{"compound": "La6In2SnGe", "space_group": "F222", "method": "r2SCAN+SOC", "D(E) averaged from about 0.2 eV below to about 0.2 eV above EF [states/eV per atom]": 0.779}
{"compound": "Lu4ScTl5", "space_group": "P4/mmm, no. 123", "method": "LDA (VWN)", "D(E) averaged from about 0.2 eV below to about 0.2 eV above EF [states/eV per atom]": 0.865}
{"compound": "YNiLi", "space_group": "Pmma, no. 51", "method": "PBEsol", "D(E) averaged from about 0.2 eV below to about 0.2 eV above EF [states/eV per atom]": 0.764}
{"compound": "FeAu", "space_group": "P4/mmm, no. 123", "method": "HSE06", "D(E) averaged from about 0.2 eV below to about 0.2 eV above EF [states/eV per atom]": 0.440, "degree of spin polarisation around EF [%]": -45.92, "shear modulus (VRH average) [GPa]": 19.13, "E_Hill [GPa]": 54.27, "single-crystal elastic constant C11 [GPa]": 161.9, "single-crystal elastic constant C12 [GPa]": 56.75}
{"compound": "Hf3Pt2NiAl3", "space_group": "P-62m", "system": "+2.4% uniaxial strain along [0001]", "method": "MS-PBEl", "D(E) averaged from about 0.2 eV below to about 0.2 eV above EF [states/eV per atom]": 0.388}
{"compound": "Fe", "space_group": "R-3m", "method": "HSE03+SOC", "D(E) averaged from about 0.2 eV below to about 0.2 eV above EF [states/eV per atom]": 0.965, "average electron speed at the Fermi level [10⁵ m/s]": 3.959}
{"compound": "Ti4Mn", "space_group": "I4/m, no. 87", "method": "r2SCAN+rVV10", "D(E) averaged from about 0.2 eV below to about 0.2 eV above EF [states/eV per atom]": 1.103}
{"compound": "Sc2InS", "space_group": "R-3m, no. 166", "method": "r2SCAN+D3(BJ)-ATM", "D(E) averaged from about 0.2 eV below to about 0.2 eV above EF [states/eV per atom]": 0.482, "average electron speed at the Fermi level [10⁵ m/s]": 4.096}
{"compound": "Ta2TiMoSi4", "space_group": "Pmm2, no. 25", "method": "r2SCAN+SOC", "D(E) averaged from about 0.2 eV below to about 0.2 eV above EF [states/eV per atom]": 0.402}
{"compound": "Mo2Co3Si4", "space_group": "Imm2, no. 44", "system": "under biaxial strain of +3.6% in the (001) plane, other dimensions fixed", "method": "PBEsol", "D(E) averaged from about 0.2 eV below to about 0.2 eV above EF [states/eV per atom]": 0.782, "strain energy per atom [meV/atom]": 46.45, "average in-plane stress (σxx + σyy)/2 (tensile > 0) [GPa]": 14.24}
{"compound": "Re3SSe5", "space_group": "Cm, no. 8", "method": "rev-vdW-DF2", "D(E) averaged from about 0.2 eV below to about 0.2 eV above EF [states/eV per atom]": 0.477}
{"compound": "HfTiTa2Si4", "space_group": "Pmmm, no. 47", "method": "HSE06", "D(E) averaged from about 0.2 eV below to about 0.2 eV above EF [states/eV per atom]": 0.334}
{"compound": "MgSc2N", "space_group": "P63/mmc, no. 194", "system": "(0001) biaxial strain, ε = +1.5%", "method": "vdW-DF", "D(E) averaged from about 0.2 eV below to about 0.2 eV above EF [states/eV per atom]": 1.044}
{"compound": "Ta3VCo2", "space_group": "Fmm2, no. 42", "system": "+1.5% [001] uniaxial strain", "method": "PBEsol", "D(E) averaged from about 0.2 eV below to about 0.2 eV above EF [states/eV per atom]": 0.914, "strain energy per atom [meV/atom]": 1.996, "σ_uniaxial (tensile > 0) [GPa]": 2.882}
{"compound": "Cu7AgIn", "space_group": "Imm2, no. 44", "method": "BLYP", "D(E) averaged from about 0.2 eV below to about 0.2 eV above EF [states/eV per atom]": 0.292}
{"compound": "SrCa4Mg", "space_group": "P4/mmm, no. 123", "method": "r2SCAN", "D(E) averaged from about 0.2 eV below to about 0.2 eV above EF [states/eV per atom]": 1.054, "shear modulus (VRH average) [GPa]": 7.22, "E_Hill [GPa]": 19.15, "single-crystal elastic constant C11 [GPa]": 27.73, "single-crystal elastic constant C12 [GPa]": 10.72, "single-crystal elastic constant C13 [GPa]": 17.62}
{"compound": "Fe5Al3", "space_group": "Im-3m", "system": "+2% biaxial strain in the (001) plane", "method": "HSE06", "D(E) averaged from about 0.2 eV below to about 0.2 eV above EF [states/eV per atom]": 0.305, "degree of spin polarisation around EF [%]": -25.70, "maximum local spin moment [μ_B]": 3.034}
{"compound": "Y2Fe3RuGe4", "space_group": "C222, no. 21", "method": "r2SCAN", "D(E) averaged from about 0.2 eV below to about 0.2 eV above EF [states/eV per atom]": 0.656, "degree of spin polarisation around EF [%]": -33.10, "maximum local spin moment [μ_B]": 2.159}
{"compound": "AuCu3-type YSn3", "space_group": "Pm-3m, no. 221", "method": "LDA (VWN)", "remark": "doubtful", "D(E) averaged from about 0.2 eV below to about 0.2 eV above EF [states/eV per atom]": 0.492}
{"compound": "Co3N", "space_group": "P6322", "system": "spins ferromagnetic", "method": "LDA", "D(E) averaged from about 0.2 eV below to about 0.2 eV above EF [states/eV per atom]": 1.243, "degree of spin polarisation around EF [%]": -49.92, "maximum local spin moment [μ_B]": 0.904}
{"compound": "RuAuP", "space_group": "F-43m, no. 216", "method": "MS1", "D(E) averaged from about 0.2 eV below to about 0.2 eV above EF [states/eV per atom]": 0.521, "average electron speed at the Fermi level [10⁵ m/s]": 4.463}
{"compound": "trigonal barium disilicide", "method": "PBEsol", "D(E) averaged from about 0.2 eV below to about 0.2 eV above EF [states/eV per atom]": 0.376, "average electron speed at the Fermi level [10⁵ m/s]": 5.744}
{"compound": "SnGe", "space_group": "C2/m, no. 12", "system": "(010) biaxial strain, ε = -2.4%", "method": "r2SCAN", "D(E) averaged from about 0.2 eV below to about 0.2 eV above EF [states/eV per atom]": 0.375}
{"compound": "SrPd2In", "space_group": "Pmmn, no. 59", "method": "r2SCAN", "D(E) averaged from about 0.2 eV below to about 0.2 eV above EF [states/eV per atom]": 0.345, "energy difference ΔE with respect to the P63/mmc phase [meV/atom]": -2.23}
{"compound": "Pt4CoAl5", "space_group": "P4/mmm", "system": "on the lattice of Rh4CoAl5", "method": "PBEsol", "D(E) averaged from about 0.2 eV below to about 0.2 eV above EF [states/eV per atom]": 0.383, "degree of spin polarisation around EF [%]": -1.19, "shear modulus (VRH average) [GPa]": 54.81, "E_Hill [GPa]": 154.2, "single-crystal elastic constant C11 [GPa]": 285.8, "single-crystal elastic constant C12 [GPa]": 264.8}
{"compound": "YSc4Ni5", "space_group": "P4/mmm, no. 123", "system": "in the YSc4Ir5 lattice", "method": "r2SCAN", "remark": "doubtful", "D(E) averaged from about 0.2 eV below to about 0.2 eV above EF [states/eV per atom]": 0.709}
{"compound": "Os4Au5", "space_group": "I4/mmm, no. 139", "method": "r2SCAN", "D(E) averaged from about 0.2 eV below to about 0.2 eV above EF [states/eV per atom]": 0.781, "shear modulus (VRH average) [GPa]": 71.66, "E_Hill [GPa]": 194.2, "single-crystal elastic constant C11 [GPa]": 270.0, "single-crystal elastic constant C12 [GPa]": 178.0, "single-crystal elastic constant C13 [GPa]": 192.2}
{"compound": "Ti2SnSe6", "space_group": "P-31m, no. 162", "method": "LDA", "D(E) averaged from about 0.2 eV below to about 0.2 eV above EF [states/eV per atom]": 0.390}
{"compound": "Y3Te2Se2", "space_group": "C2/m, no. 12", "method": "HSE06", "D(E) averaged from about 0.2 eV below to about 0.2 eV above EF [states/eV per atom]": 0.237}
{"compound": "Sc2AsSb", "space_group": "R-3m", "system": "-0.75% biaxial strain in the (10-10) plane", "method": "PBEsol", "D(E) averaged from about 0.2 eV below to about 0.2 eV above EF [states/eV per atom]": 0.196, "average electron speed at the Fermi level [10⁵ m/s]": 6.729, "strain energy per atom [meV/atom]": 1.116, "average in-plane stress (σxx + σyy)/2 (tensile > 0) [GPa]": -1.040}
{"compound": "UNiP2", "space_group": "P4/nmm, no. 129", "method": "PBEsol", "D(E) averaged from about 0.2 eV below to about 0.2 eV above EF [states/eV per atom]": 1.297, "degree of spin polarisation around EF [%]": 63.53, "shear modulus (VRH average) [GPa]": 72.30, "E_Hill [GPa]": 188.1, "single-crystal elastic constant C11 [GPa]": 262.5, "single-crystal elastic constant C12 [GPa]": 103.5}
{"compound": "IrGe", "space_group": "Pnma, no. 62", "method": "HSE06", "D(E) averaged from about 0.2 eV below to about 0.2 eV above EF [states/eV per atom]": 0.405, "shear modulus (VRH average) [GPa]": 59.13, "E_Hill [GPa]": 160.1, "Poisson's ratio (Voigt–Reuss–Hill average)": 0.354, "aggregate compressional wave velocity VP [km s⁻¹]": 4.282, "transverse sound velocity vt of the polycrystalline aggregate [km s⁻¹]": 2.035}